[HSE03] Pd6Ge2As(10-10) surface in P-62m, d_slab = 5.9 Å: calculated Eg = 0.00 eV
[r2SCAN+D3(BJ)-ATM] IrO3 in R-3c, (11-20) surface, 7.2 Å film: calculated Eg = 0.00 eV
[GGA-PBEsol] PdRb2F3Br(110) surface in Amm2, d_slab = 9.0 Å (remark: doubtful: the cells may differ in a second way, such as a distortion that only some of them made, so their differences needn't come from the stated change): calculated Eg = 1.32 eV
[GGA-PBEsol] FePtO2, slab model of the (11-20) surface, ca. 8 Å thick, in the ordered crystal's own setting, outermost Fe sites occupied by Ni: calculated Eg = 0.00 eV
[r²SCAN] MgHfZrPd in P4mm: calculated Eg = 0.00 eV
[r²SCAN] Cs8AgAuBr6 in Immm: calculated Eg = 2.56 eV
[BEEF-vdW] BiLaO3 in Pnma: calculated Eg = 2.97 eV
[HISS] In5GaAs2Sb4 in C2, (100) surface, 20.1 Å film: calculated Eg = 0.78 eV